ωB97M-V/SMD//B3LYP-D4 predicts that IM2 (aqueous Si–O cleavage by HF2⁻, Si(OSiH3)F2-OSiH3 cluster model of SiO2) (no further explicit waters, etchant at 1 mol/L, associative path; at this point: adduct) has a Wiberg bond order between the central Si and the leaving O of 0.55, an intrinsic atomic orbital partial charge on the central silicon atom of 1.98 e and an IAO atomic charge on the departing O atom of -1.03 e.
ωB97M-V/SMD//B3LYP-D4 predicts that the second transition state in the aqueous cleavage of the Si-O bond of Si(OH)3-OAs(OH)2 (a cluster model of arsenic-doped oxide) by HF with HCl (3 further explicit waters, etchant at 1 mol/L, its parts already together, associative path; at this point: H transfer) has a Wiberg bond order between the central Si and the leaving O of 0.60, an intrinsic atomic orbital partial charge on the central silicon atom of 1.92 e and an IAO atomic charge on the departing O atom of -0.87 e.
ωB97M-V/SMD//B3LYP-D4 predicts that the first transition state in the aqueous cleavage of the Si-O bond of Si(OH)3-OH by water (helped by H2SO4) (3 further explicit waters, etchant at 1 mol/L, its parts already together, associative path; at this point: Si-O forms and H transfer) has a Wiberg bond order between the central Si and the leaving O of 0.52, an intrinsic atomic orbital partial charge on the central silicon atom of 1.91 e, an IAO atomic charge on the departing O atom of -0.73 e and a forming-bond Si–O Wiberg index of 0.22.
ωB97M-V/SMD//B3LYP-D4 predicts that the fifth intermediate in the aqueous cleavage of the Si-O bond of SiF3-OSi(OH)3 (a cluster model of SiO2) by OH⁻ (6 further explicit waters, etchant at 1 mol/L, associative path; at this point: adduct) has a Wiberg bond order between the central Si and the leaving O of 0.26, an intrinsic atomic orbital partial charge on the central silicon atom of 1.95 e and an IAO atomic charge on the departing O atom of -0.85 e.
ωB97M-V/SMD//B3LYP-D4 predicts that intermediate 2 of the F⁻-induced Si-O bond cleavage of Si(OSiH3)F2-OSiH3, a cluster model of SiO2, in water (6 further explicit waters, etchant at 1 mol/L, associative path; at this point: adduct) has a Wiberg bond order between the central Si and the leaving O of 0.55, an intrinsic atomic orbital partial charge on the central silicon atom of 1.92 e and an IAO atomic charge on the departing O atom of -1.01 e.
ωB97M-V/SMD//B3LYP-D4 gives the fifth transition state in the aqueous cleavage of the Si-O bond of SiF3-OSi(OH)3 (a cluster model of SiO2) by acid hydrolysis with H3O⁺ (2 further explicit waters, etchant at 1 mol/L, associative path; at this point: Si-O breaks) a Wiberg bond order between the central Si and the leaving O of 0.16, an intrinsic atomic orbital partial charge on the central silicon atom of 2.01 e and an IAO atomic charge on the departing O atom of -0.86 e.
ωB97M-V/SMD//B3LYP-D4 predicts that INT3 of Si-O bond cleavage in the SiF3-OSiH3 cluster model of SiO2 by H3PO4 in aqueous solution (1 further explicit water, etchant at 1 mol/L, associative path; at this point: adduct) has a Wiberg bond order between the central Si and the leaving O of 0.41, an intrinsic atomic orbital partial charge on the central silicon atom of 1.98 e and an IAO atomic charge on the departing O atom of -0.83 e.
ωB97M-V/SMD//B3LYP-D4 predicts that the first Si-N hydrolysis intermediate (silicon nitride cluster model Si(NH2)3-NH2, H3PO4-assisted, aqueous) (3 further explicit waters, etchant at 1 mol/L, associative path; at this point: adduct) has a Wiberg bond index of the newly formed Si–O bond of 0.38.
ωB97M-V/SMD//B3LYP-D4 gives the first intermediate in the aqueous cleavage of the Si-O bond of Si(OH)-O at a corner of the cube Si8O12, whose other corners bear H (a cluster model of SiO2) by acid hydrolysis with H3O⁺ (3 further explicit waters, etchant at 1 mol/L, associative path; at this point: adduct) a Wiberg bond order between the central Si and the leaving O of 0.70, an intrinsic atomic orbital partial charge on the central silicon atom of 1.92 e and an IAO atomic charge on the departing O atom of -1.00 e.
ωB97M-V/SMD//B3LYP-D4 gives the intermediate in the aqueous cleavage of the Si-O bond of Si(NH2)2(OH)-OSiH3 (a cluster model of silicon oxynitride) by OH⁻ with N(CH3)4⁺ (3 further explicit waters, etchant at 1 mol/L, its parts already together, associative path; at this point: adduct) a Wiberg bond order between the central Si and the leaving O of 0.52, an intrinsic atomic orbital partial charge on the central silicon atom of 1.77 e and an IAO atomic charge on the departing O atom of -1.05 e.